Calculated properties

At the TASK on r²SCAN geometries level, monoclinic Ga₂O₃ (β phase, C2/m) with a substitutional Hf density of 6.3×10²⁰/cm³ (1.67% of the Ga lattice sites) (periodic supercell, dopant charge state q = 0, site next to 6 O, undoped r2SCAN cell parameters, SOC not included) (remark: not checked against measurements) shows a center of gravity of the hafnium d level in the conduction band referenced to the valence band maximum of 6.65 eV, a lower edge of the Hf d level in the conduction band relative to the VBM of 6.29 eV, an upper edge of the Hf d level in the conduction band relative to the VBM of 6.87 eV, a fractional occupation of the Hf d level in the conduction band of 0.0 % and a degree of localisation on Hf of the Hf d level in the conduction band of 52 %. According to HSE06 on r²SCAN geometries, tetragonal SnO₂ (P42/mnm) with 4.17% of the Sn atoms replaced by Hf (1.1×10²¹ cm⁻³) (without spin-orbit coupling, periodic arrangement of neutral dopant atoms, undoped bulk r2SCAN cell dimensions) (remark: not checked against measurements) has a center of gravity of the hafnium d level in the conduction band referenced to the valence band maximum of 6.04 eV, a lower edge of the Hf d level in the conduction band relative to the VBM of 6.03 eV, an upper edge of the Hf d level in the conduction band relative to the VBM of 6.06 eV, a fractional occupation of the Hf d level in the conduction band of 0.0 % and a degree of localisation on Hf of the Hf d level in the conduction band of 34 %.